First-principles data

AuCu I
functional: PBEsol
single-crystal elastic constant C13: 162.1 GPa
single-crystal elastic constant C33: 180.1 GPa
single-crystal elastic constant C44: 74.72 GPa
polycrystalline Poisson's ratio ν (Hill average): 0.397
longitudinal wave velocity of the polycrystalline aggregate: 3.812 km s⁻¹
polycrystalline transverse sound velocity: 1.575 km s⁻¹

MgAl [P4/mmm, no. 123]
functional: PBEsol
single-crystal elastic constant C13: 39.31 GPa
single-crystal elastic constant C33: 100.5 GPa
single-crystal elastic constant C44: 32.86 GPa
polycrystalline Poisson's ratio ν (Hill average): 0.259
longitudinal wave velocity of the polycrystalline aggregate: 6.728 km s⁻¹
polycrystalline transverse sound velocity: 3.838 km s⁻¹

Al3P2As [P3m1]
functional: PBEsol
single-crystal elastic constant C13: 43.66 GPa
single-crystal elastic constant C33: 157.6 GPa
single-crystal elastic constant C44: 38.34 GPa
polycrystalline Poisson's ratio ν (Hill average): 0.274
empirically estimated Vickers hardness: 6.583 GPa
longitudinal wave velocity of the polycrystalline aggregate: 7.021 km s⁻¹

NaLiHg [P-6m2]
functional: PBE
single-crystal elastic constant C13: 11.56 GPa
single-crystal elastic constant C33: 26.10 GPa
single-crystal elastic constant C44: 5.57 GPa
polycrystalline Poisson's ratio ν (Hill average): 0.316
longitudinal wave velocity of the polycrystalline aggregate: 2.338 km s⁻¹
polycrystalline transverse sound velocity: 1.212 km s⁻¹

InGaP2 [P-4m2, no. 115]
functional: PBE
single-crystal elastic constant C13: 49.13 GPa
single-crystal elastic constant C33: 104.9 GPa
single-crystal elastic constant C44: 49.36 GPa
polycrystalline Poisson's ratio ν (Hill average): 0.256
empirically estimated Vickers hardness: 5.891 GPa
longitudinal wave velocity of the polycrystalline aggregate: 5.232 km s⁻¹

ZrSiC2 [P3m1]
functional: PBE
single-crystal elastic constant C13: 97.21 GPa
single-crystal elastic constant C33: 322.2 GPa
single-crystal elastic constant C44: 0.95 GPa
polycrystalline Poisson's ratio ν (Hill average): 0.412

Mg2Cd2Se3Te [P3m1, no. 156]
functional: r2SCAN
single-crystal elastic constant C13: 32.77 GPa
single-crystal elastic constant C33: 76.15 GPa
single-crystal elastic constant C44: 13.05 GPa

Mg3STe2 [P3m1, no. 156]
functional: PBEsol
single-crystal elastic constant C13: 28.17 GPa
single-crystal elastic constant C33: 70.59 GPa
single-crystal elastic constant C44: 10.24 GPa
polycrystalline Poisson's ratio ν (Hill average): 0.357
longitudinal wave velocity of the polycrystalline aggregate: 4.140 km s⁻¹
polycrystalline transverse sound velocity: 1.952 km s⁻¹

GaNbC2 [P63mc, no. 186]
functional: PBE
single-crystal elastic constant C13: 85.61 GPa
single-crystal elastic constant C33: 253.4 GPa
single-crystal elastic constant C44: 38.09 GPa
polycrystalline Poisson's ratio ν (Hill average): 0.332
longitudinal wave velocity of the polycrystalline aggregate: 6.399 km s⁻¹
polycrystalline transverse sound velocity: 3.212 km s⁻¹

Pb2HfTiO6 [P4mm, no. 99]
functional: PBEsol
single-crystal elastic constant C13: 87.17 GPa
single-crystal elastic constant C44: 31.21 GPa
polycrystalline Poisson's ratio ν (Hill average): 0.324
longitudinal wave velocity of the polycrystalline aggregate: 4.552 km s⁻¹
polycrystalline transverse sound velocity: 2.324 km s⁻¹
θ_D from elastic constants: 326.7 K

alpha-Ti [P63/mmc]
functional: r2SCAN
single-crystal elastic constant C13: 78.19 GPa
single-crystal elastic constant C33: 201.3 GPa
single-crystal elastic constant C44: 52.53 GPa
polycrystalline Poisson's ratio ν (Hill average): 0.295
longitudinal wave velocity of the polycrystalline aggregate: 6.520 km s⁻¹
polycrystalline transverse sound velocity: 3.516 km s⁻¹
experimental value: C13 69 GPa (hcp), C33 181 GPa (α (hcp), single crystal, 298 K), C44 46.7 GPa (hcp, single crystal, 298 K), Poisson's ratio 0.321 (293 K), longitudinal speed of sound 6070 m/s (298 K), transverse speed of sound 3125 m/s (298 K)

Ca4AsBiO [I4mm, no. 107]
functional: r2SCAN
single-crystal elastic constant C13: 24.89 GPa
single-crystal elastic constant C33: 87.00 GPa
single-crystal elastic constant C44: 34.35 GPa

Hf3Si3N8 [R3, no. 146]
functional: PBEsol
single-crystal elastic constant C13: 85.81 GPa
single-crystal elastic constant C33: 373.1 GPa
single-crystal elastic constant C44: 72.81 GPa
polycrystalline Poisson's ratio ν (Hill average): 0.295
longitudinal wave velocity of the polycrystalline aggregate: 5.889 km s⁻¹
polycrystalline transverse sound velocity: 3.176 km s⁻¹

Ni2CN [P4/mmm, no. 123]
functional: PBE
single-crystal elastic constant C13: 208.1 GPa
single-crystal elastic constant C33: 286.3 GPa
single-crystal elastic constant C44: 60.14 GPa
polycrystalline Poisson's ratio ν (Hill average): 0.385
longitudinal wave velocity of the polycrystalline aggregate: 6.884 km s⁻¹
polycrystalline transverse sound velocity: 2.976 km s⁻¹

Li2NbSbO6 [R-3, no. 148]
functional: PBE
single-crystal elastic constant C13: 99.98 GPa
single-crystal elastic constant C33: 257.3 GPa
single-crystal elastic constant C44: 114.7 GPa
polycrystalline Poisson's ratio ν (Hill average): 0.222
longitudinal wave velocity of the polycrystalline aggregate: 7.420 km s⁻¹
polycrystalline transverse sound velocity: 4.438 km s⁻¹

Ag2AlGaSe4 [I-4, no. 82]
functional: PBEsol
single-crystal elastic constant C13: 53.18 GPa
single-crystal elastic constant C33: 71.90 GPa
single-crystal elastic constant C44: 23.05 GPa
polycrystalline Poisson's ratio ν (Hill average): 0.364
longitudinal wave velocity of the polycrystalline aggregate: 3.988 km s⁻¹
polycrystalline transverse sound velocity: 1.843 km s⁻¹